Computed values

With PET-OMat-S (machine-learned potential), we obtain for MnCo3 (Pm-3m) (on the lattice of MnZn3) a wavenumber of the lowest-lying optical phonon at the Brillouin zone centre (negative if imaginary) of 72.58 cm⁻¹.
With DFT (PBE), we obtain for orthorhombic HfO5Se (Pnma, orthorhombic) a calculated smallest valence-to-conduction band gap at the same k-point of 2.781 eV.
Calculations on ZrSi2N4 (I-42d) with DFT (PBE) yield a density of 4.505 g/cm3, an average nearest-neighbor distance of 1.799 angstrom, a lattice parameter along the a axis of 7.150 angstrom, a unit cell dimension c of 5.866 angstrom and an average of the 4 shortest interatomic distances from the Zr site of 2.135 angstrom.
Calculations on AgAuSe (Cmcm) with optB88-vdW (remark: doubtful: it relaxed to a cell whose proportions differ from the given one's by over 8%) yield an E_form of 0.13 eV/atom.